Simulation summary

Within PET-MAD-S 1.6 (machine-learned potential), hexagonal Na₆CS (P6̄m2) is found to have a formation energy of 0.0 eV per atom.
Within SevenNet-l3i5 (machine-learned potential), monoclinic ZrNb₃O₈ (Cm) is found to have a formation energy of -2.6 eV per atom.
Within PBE+D3(BJ), NbW3Se8 (Pmm2) is found to have a formation energy of -0.6 eV per atom.
rhombohedral RuCo₂NiSi₈ (R3m) was studied in DFT (PBEsol) (remark: doubtful: it includes the strain energy of another functional's geometry), where its formation energy equals -0.5 eV per atom.
RbSn2As3O12 (R-3) was studied in PBEsol+D3 (remark: doubtful: it includes the strain energy of another functional's geometry), where its formation energy equals -1.4 eV per atom.
Within DFT-LDA, trigonal ordered AlTe₀.₂₅Se₀.₂₅S₀.₅ (P3m1) (remark: doubtful: it includes the strain energy of another functional's geometry) is found to have a formation energy of -0.7 eV per atom.
tetragonal Sc₂GaN₃ (P4/mmm) was studied in DFT-LDA (remark: doubtful: it includes the strain energy of another functional's geometry), where its formation energy equals -1.6 eV per atom.
Within MACE-MPA-0 (machine-learned potential), hexagonal HfTa₂NbN₄ (P6̄m2) (20% unlike-species pairs, P6̄m2 ordering) is found to have a formation energy of -1.3 eV per atom.
Within MACE-MPA-0 (machine-learned potential), Au2In2SnSb (P-4m2) is found to have a formation energy of -0.2 eV per atom.
cubic Pb₂ZrRuO₆ (Fm3̄m) was studied in SevenNet-0 (machine-learned potential), where its formation energy equals -1.7 eV per atom.
Within DFT-LDA, rhombohedral MoSeTe (R3m) (remark: doubtful: it includes the strain energy of another functional's geometry) is found to have a formation energy of -0.5 eV per atom.
Within PBE+U, trigonal K₃Mn₂VO₈ (P3̄m1) is found to have a formation energy of -1.9 eV per atom.
In2O3 (Pnma) was studied in SevenNet-l3i5+D3(BJ) (machine-learned potential), where its formation energy equals -1.5 eV per atom. Experiment gives In2O3 (Ia-3) a formation enthalpy of -1.93 eV/atom (298 K).
Within DFT-LDA, cubic Sc₃LaC (Pm3̄m) is found to have a formation energy of -0.1 eV per atom.
Within DFT (PBE), Sc5In2N7 (C2/m) (remark: doubtful: it includes the strain energy of another functional's geometry) is found to have a formation energy of -1.2 eV per atom.
Within SevenNet-l3i5 (machine-learned potential), trigonal ordered Hg₀.₅Mg₀.₅Se (P3m1) (38% unlike-species pairs, P3m1 ordering) is found to have a formation energy of -0.7 eV per atom.
monoclinic ordered PdGe₀.₂₅Si₀.₇₅ (Pm) was studied in PET-OMat-S (machine-learned potential), where its formation energy equals -0.5 eV per atom.
Within DFT (PBEsol), CoRuCu (P3m1) is found to have a formation energy of 0.2 eV per atom.
trigonal TiTaWCo₉ (P3m1) was studied in DFT (PBEsol), where its formation energy equals -0.2 eV per atom.
Within PBE+D3(BJ), trigonal Au₃Bi₂PS₆ (P3̄m1) (remark: doubtful: it includes the strain energy of another functional's geometry) is found to have a formation energy of -0.1 eV per atom.
Within DFT (PBE), tetragonal ordered AuAl₁.₂₅In₀.₇₅ (P4̄2m) is found to have a formation energy of -0.3 eV per atom.
monoclinic ordered VGe₀.₂₅Si₁.₇₅ (C2) was studied in DFT-LDA (remark: doubtful: it includes the strain energy of another functional's geometry), where its formation energy equals -0.5 eV per atom.
rhombohedral HfSiCSn (R3m) was studied in rVV10, where its formation energy equals 0.3 eV per atom.
trigonal Pt₃TeSe₅ (P31m) was studied in DFT-LDA (remark: doubtful: it includes the strain energy of another functional's geometry), where its formation energy equals -0.4 eV per atom.